## BeB2C2 (space group Pm)
r2SCAN results
crystal density: 2.29 g/cm3
signed distance to the hull of all other phases (positive above): 20 meV per atom
E_coh: 6.41 eV atom⁻¹

## manganese iron vanadium oxide (Mn3Fe2VO8) (space group R3m, rhombohedral)
r2SCAN+U results
heat of formation: -2.0 eV atom⁻¹

## Fe3NiAs4 (space group P21/m)
r2SCAN results
crystal density: 7.89 g/cm3
E_coh: 3.85 eV atom⁻¹

## β-LaSc3(BO3)4 (space group R32)
r2SCAN results
crystal density: 3.80 g/cm3
signed distance to the hull of all other phases (positive above): -6 meV per atom
E_coh: 7.04 eV atom⁻¹
lab value: LaSc3(BO3)4 (phase not stated): density = 3.8 g/cm³ (single crystal)